DFT results

When an ordered monolayer of the carboxylic acid C9H18O2 (R-COOH → RCOO* + H*, R = octyl, H* on a surface anion) on pristine (0001) face of the α polymorph of Al2O3 is calculated with r²SCAN+rVV10 on rev-vdW-DF2 geometries (remark: not checked against measurements; a small difference, which magnifies errors), the differential reaction energy per molecule from 2.56 to 3.41 molecules/nm² (negative = favorable) is -3.4 eV and the differential reaction energy per molecule from 3.41 to 5.11 molecules/nm² (negative = favorable) is -2.7 eV. We ran scalar-relativistic CCSD(T) on a free pair of neutral sodium and rhenium atoms (lowest electronic state found, relative to the separated-atom limit) (remark: not checked against measurements; lacks spin-orbit coupling, which matters here) and found that its two-body interaction energy at 1.5 Å separation is 13.13 eV, its two-body interaction energy at 1.6 Å separation is 9.335 eV, its two-body interaction energy at 1.8 Å separation is 4.921 eV, its two-body interaction energy at 2 Å separation is 2.531 eV and its two-body interaction energy at 2.6 Å separation is 0.238 eV. When InGaZnO4 (R3m) with Nb on 25% of the Ga sites (3.1×10²¹ cm⁻³) (crystal with Ga and Zn in separate layers, periodic array of neutral dopants, at the undoped r2SCAN lattice, site symmetry m, no spin-orbit coupling) is calculated with HSE06 on r²SCAN geometries (remark: not checked against measurements; another form is close in energy, and other methods may prefer it), the mean energy of the lowest majority-spin Nb d level in the conduction band (above the valence band edge) is 2.95 eV, the bottom of the lowest majority-spin Nb d level in the conduction band (above the valence band edge) is 2.90 eV, the top of the lowest majority-spin Nb d level in the conduction band (above the valence band edge) is 3.01 eV, the occupancy of the lowest majority-spin Nb d level in the conduction band is 100 % and the share on Nb of the lowest majority-spin Nb d level in the conduction band is 76 %. We ran harmonic transition-state theory on RPBE//rev-vdW-DF2 on the surface reaction Al(CH3)(ads) + H(ads) → Al(ads) + CH4(ads) on Ni(111) and found that its log10 of the forward reaction rate per site in s⁻¹ at unit coverages and 200 °C is -8.3, its log10 of the forward reaction rate per site in s⁻¹ at unit coverages and 300 °C is -4.6, its log10 of the forward reaction rate per site in s⁻¹ at unit coverages and 400 °C is -2.0 and its log10(k_rev/s⁻¹) at 300 °C, per site at unit coverages is 0.2. We ran B2GP-PLYP-D3(BJ)//ωB97X-D3(BJ) on the gas-phase dissociative ionization e⁻ + NiO → Ni + O⁺ + 2 e⁻ (remark: not checked against measurements; the double hybrid and the other functionals disagree; spin-contaminated) and found that its 0 K thermochemical threshold energy is 16.32 eV. We ran HSE06 hybrid DFT on Fe-for-S substitution in a freestanding 2H-phase WS2 monolayer (remark: such values missed their lab check) and found that its (+/0) CTL above the VBM is 0.88 eV, its (+/0) CTL below the CBM is 1.48 eV, its (+1/0) charge transition level relative to the vacuum level is -5.23 eV, its (0/−) CTL above the VBM is 2.00 eV, its (0/−) CTL below the CBM is 0.36 eV and its (0/-1) charge transition level relative to the vacuum level is -4.11 eV. We ran rev-vdW-DF2//r²SCAN+rVV10 on the reaction Mg(PEt3)* + PEt3(g) → Mg(PEt3)2* at a top Mg atom (originally bonded to 5 Cl) on MgCl2(10-14) (surface unit cell of 1.56 nm²) (remark: not checked against measurements; a state may be metastable) and found that its reaction energy of the ligand's uptake is 0.00 eV. When a Ru interstitial defect (Ru_{i}) in anatase (O2Ti) (best-case growth conditions for incorporation, μ_Ru = 0 eV with the elemental standard state as zero) is calculated with r²SCAN with HSE06 band edges (remark: a lower state may be missing; an unsure finite-size correction; the guest may have taken a host atom's site; not checked against measurements), the E_f(q = +5, E_F = E_VBM) is -9.75 eV, the E_f(q = +4, E_F = E_VBM) is -8.07 eV and the formation energy (E_F = E_g/2) is -0.81 eV. When dissociative electron attachment to gas-phase WOBr3 yielding Br⁻ and WOBr2 is calculated with CCSD(T)//ωB97X-D3(BJ) (remark: not checked against measurements; some of this molecule's thresholds have a large triples correction; a ground state's spin is unsure), the 0 K thermochemical threshold energy is -0.14 eV. When the band of the antisymmetric Ge-H stretch of GeH3 bonded to Ge (2 modes per cell) at the reacting site after the step GeH4(g) → GeH3* + H* (at neighbouring atoms of two dimers in one row (bare Ge and bare Ge)) on pristine Si(001)(2×1) (2.4 nm² supercell) is calculated with GGA-PBEsol (remark: the product may have lower forms), the intensity-weighted mean harmonic frequency is 2102 cm^-1. We ran PBE0-D3(BJ)//ωB97X-D3(BJ) on gaseous AsH2(OMe) (name: methoxyarsine) (remark: not checked against measurements) and found that its ionisation energy (vertical) is 10.12 eV and its adiabatic IP is 9.06 eV. We ran r2SCAN meta-GGA on an O atom (bonded to 3 In and 1 Ga; 3.26 Å from the defect) at interstitial H (charge -1; as a hydroxyl; nearest metals Zn at 2.3 Å, In at 2.6 Å, In at 2.7 Å, In at 3.0 Å and In at 3.0 Å) in a-InGaZnO (In:Ga:Zn = 2:1:1) (remark: not checked against measurements; a learned potential made the glass; it may ionize in a larger cell; metals trap two of the electrons, and in HSE06 such forms are almost never as stable as charge +1; without the cell's charged background, about 0.2 eV higher per unit of positive charge; with the core hole its sign may differ) and found that its initial-state ΔBE(O 1s) vs. the O mean in the defect-free film is -0.46 eV and its initial-state O 1s core-level shift (CLS) from the same atom's binding energy in the pristine structure is 0.13 eV. When (0001) cleavage through a layer of interstitial C in Ru (No. 194) (C coverage 3.95 atoms nm⁻² or 1 per 4 primitive 1×1 cells, no net cell charge, cleavage through a 2.13 Å interlayer gap) is calculated with r2SCAN meta-GGA (remark: not checked against measurements), the change in unrelaxed cleavage energy per C atom with respect to the pristine crystal is -0.77 eV, the peak tensile stress in unrelaxed cleavage is 40.4 GPa and the relative change in maximum cleavage stress compared with the pristine crystal is 2.0 %. When the 13 O atoms (those within 4 Å of the defect) at an O vacancy (charge 0; the missing O was bonded to 2 In and 2 Zn; nearest metals In at 2.0 Å, Zn at 2.0 Å, Zn at 2.1 Å, In at 2.4 Å and Zn at 3.4 Å) in a-In-Zn-O (cation ratio In:Zn = 1:2) is calculated with r2SCAN meta-GGA (remark: not checked against measurements; a learned potential made the glass; it may ionize in a larger cell), the mean initial-state chemical shift in O 1s binding energy with respect to the same sites in the defect-free host is 0.16 eV. We ran r²SCAN on HSE06 geometries on a vacancy–H defect pair (Va_{O}–H_{i}) in HfO4Zr (No. 7) (polar orthorhombic phase, Hf and Zr in alternate (001) planes, charge -2, spin 1/2, on the O site with 1 Hf and 2 Zr at a mean 2.11 Å, about C1 symmetry, nucleus: H with 2 Zr at 1.99 to 2.10 Å and 1 Hf at 2.02 Å, part of the defect, 1.99 Å from the atom with the most spin) and found that its isotropic hyperfine constant a of the ¹H nucleus is -22.7 MHz, its ¹H dipolar hyperfine coupling T (A∥ = a_iso + 2T) is 8.77 MHz and its spin-up minus spin-down electron count in the atom's Voronoi cell is 0.113 electrons. We ran r²SCAN-D4//ωB97X-D3(BJ) on gaseous In(NHMe) (name: (methylamido)indium) (remark: not checked against measurements) and found that its ionisation energy (vertical) is 7.77 eV and its adiabatic IP is 7.17 eV. When interstitial Te inside the layer in free-standing monolayer GaTe is calculated with r²SCAN+rVV10 (remark: the carrier is lower when delocalised; the same atoms are lower as another defect; one charge is never the lowest in HSE06 (negative U); such values missed their lab check), the (0/−) CTL above the VBM is 2.18 eV, the (0/−) CTL below the CBM is -0.33 eV, the (0/-1) charge transition level relative to the vacuum level is -3.36 eV, the (−/2−) CTL above the VBM is 1.92 eV, the (−/2−) CTL below the CBM is -0.07 eV and the (-1/-2) charge transition level relative to the vacuum level is -3.62 eV. We ran CCSD(T)//ωB97X-D3(BJ) on the gas-phase dissociative ionization e⁻ + C6H5Cl → Ph⁺ + Cl + 2 e⁻ (parent molecule: chlorobenzene) and found that its 0 K thermochemical threshold energy is 12.35 eV. When the 13 O atoms (those within 4 Å of the defect) at an O vacancy holding one H (charge +1; as H on metal; the missing O was bonded to 2 In and 1 Zn; nearest metals In at 1.9 Å, In at 2.2 Å, Zn at 3.0 Å, Ga at 3.2 Å and In at 3.7 Å) in a-InGaZnO (In:Ga:Zn = 3:1:1) is calculated with r2SCAN meta-GGA (remark: not checked against measurements; a learned potential made the glass; includes a lasting rearrangement of the glass; without the cell's charged background, about 0.2 eV higher per unit of positive charge), the mean initial-state chemical shift in O 1s binding energy with respect to the same sites in the defect-free host is 0.10 eV. When a single Cu adatom on clean NiSi(010) (Pnma setting with b as the shortest axis) is calculated with r²SCAN+rVV10 (remark: this method missed its lab check on barriers; the adatom is metastable, as it's lower once it enters or rearranges the surface; the thin slab distorts; the surface is metastable, as it has a lower form), the lowest hopping diffusion barrier is 0.584 eV and the hopping diffusion barrier E_hop along the next-easiest direction after the easiest is 1.357 eV. When the gas-phase dissociative ionization e⁻ + TaPhF4 → TaPhF3 + F⁺ + 2 e⁻ is calculated with r²SCAN-D4//ωB97X-D3(BJ) (remark: not checked against measurements), the 0 K thermochemical threshold energy is 23.74 eV. When the aqueous equilibrium [Ta(O2)2(OH)2(H2O)]⁻ ⇌ [Ta(O2)2(OH)3]²⁻ + H⁺ (ligand, in any protonation state: peroxide) is calculated with ωB97M-V/SMD//B3LYP-D4 with no outer waters and a literature proton hydration energy (remark: this method missed its lab check; the method's mean absolute error on like measurements is 4.1 log units), the acid dissociation exponent at 25 °C is 7.6 and the standard reaction Gibbs energy at 25 °C is 43.4 kJ mol⁻¹. When an O atom (in C9H21HfO3; bonded to C and Hf, and to Hf of the surface; one of 2 alike) of the adsorbed product of the step O-H* + Hf(OiPr)4 → O-Hf(OiPr)3* + iPrOH on surface-hydroxylated m-HfO2(-111) (2.3 OH_t and 2.3 OH_br per nm²) (adsorbed at a surface density of 0.76 × 10¹⁴ per cm²) is calculated with r²SCAN on r²SCAN+rVV10 geometries (remark: the product may have lower forms), the ground-state partial charge on O from Bader analysis is -1.24 e, the final-state partial charge on O from Bader analysis, including the charge of the core hole is -0.74 e, the Bader electrons gained by the adsorbate upon core-hole creation (overestimates the charge transfer) is 0.21 and the range of initial-state O 1s core-level shifts among like atoms (max − min) is 0.17 eV. We ran rev-vdW-DF2 on H atom adsorbed on Ir(111) at a Si precoverage of 7.8 nm⁻² (1.03 nm² surface supercell) and found that its q_ads (Bader) is -0.61 e, its adsorption-induced work function change is -0.12 eV and its upper end of the adsorbate's harmonic vibrational spectrum is 2086 cm^-1. We ran r2SCAN meta-GGA on a free-standing 0.51 nm thick (110) film of Cu (Fm-3m) (4 atomic layers) (remark: not checked against measurements) and found that its energy per atom relative to the bulk crystal at 0 K is 0.512 eV/atom and its excess energy per unit nominal surface area at 0 K is 1.82 J m-2. When Zr on Zn's site in ZnInGaO4 (R3m) (ordered model, charge +2, no free-carrier scattering, 1e20 defects/cm³, averaged over directions) is calculated with PBEsol (partly with r²SCAN force constants) + T-matrix and Boltzmann transport (remark: the same calculation in r2SCAN missed its lab check on dopants that give free carriers; the defect's scattering is probably a little low; the real, disordered material conducts heat much less well), the lattice thermal conductivity at 300 K with defect scattering from force-constant changes only is 20.9 W/m·K. We ran transition-state theory on rev-vdW-DF2//r²SCAN+rVV10 on the reaction O-H* + Hf(NO3)4 → O-Hf(NO3)3* + HNO3 on a-WO3 with 4.1 OH/nm² (W native oxide model) (10 Pa gas pressure, 1.46 nm² cell) (remark: this method missed its lab check on sticking probabilities; a higher saddle may lie on the way; an upper limit; no saddle was found; one patch of a glass that a learned potential made; the path is probably at a poor site) and found that its log₁₀ of the net reaction rate per surface site (s⁻¹) at 150 °C, side reactions ignored is 4.1, its log₁₀ of the net reaction rate per surface site (s⁻¹) at 250 °C, side reactions ignored is 4.0, its log₁₀ of the net reaction rate per surface site (s⁻¹) at 350 °C, side reactions ignored is 3.7 and its log₁₀ of the net reaction rate per surface site (s⁻¹) at 450 °C, side reactions ignored is 3.1. When the reaction O-H* + ZrCp(NMe2)3 → O-Zr(C5H5)(NMe2)2* + HNMe2 (first ligand exchange) on a-Ta2O5 surface, OH coverage 4.7 nm⁻² (surface cell area 1.27 nm²) is calculated with rev-vdW-DF2//r²SCAN+rVV10 (remark: not checked against measurements; one patch of a glass that a learned potential made), the reactant adsorption energy (negative if bound) is -1.31 eV, the reaction energy ΔE, separated reactants → separated products is -1.68 eV, the energy change from the separated reactants to the separated products, at the energetically preferred site found is -1.77 eV, the energy of reaction from isolated reactants to adsorbed products, before any product desorbs is -2.53 eV and the desorption energy of the gas-phase product is 0.85 eV. We ran B2GP-PLYP-D3(BJ)//ωB97X-D3(BJ) on the polar dissociation of an isolated SiH2FBr molecule to SiHFBr⁺ and H⁻ by electron impact (remark: not checked against measurements) and found that its 0 K thermochemical threshold energy is 11.23 eV. We ran harmonic transition-state theory on RPBE//rev-vdW-DF2 on the dissociation of adsorbed AlCl4 into adsorbed AlCl3 and Cl on the Al/Ir-terminated IrAl(110) surface (remark: an earlier saddle may be higher) and found that its log10 of the forward rate coefficient in s⁻¹ at 200 °C is 7.6, its log10 of the forward rate coefficient in s⁻¹ at 300 °C is 8.4, its log10 of the forward rate coefficient in s⁻¹ at 400 °C is 9.1 and its log10(k_rev/s⁻¹) at 300 °C, per site at unit coverages is 4.0. We ran B2GP-PLYP-D3(BJ)//ωB97X-D3(BJ) on the gas-phase electron-impact dissociative ionization e + COS → CS⁺ + O + 2e (remark: not checked against measurements; spin-contaminated) and found that its 0 K thermochemical threshold energy is 18.42 eV. We ran GGA-PBEsol on the band of the O-H stretch of OH bonded to Si (3 modes per cell) at the reacting site before the step O-H* + SiMe3Cl → O-SiMe2Cl* + CH4 on alpha-cristobalite SiO2 (101) surface carrying 4.9 × 10¹⁴ single silanols/cm² (1.6 nm² supercell) (remark: not checked against measurements; rough, from few k-points) and found that its I_IR per cell (in-plane, x + y) is 1200 km/mol.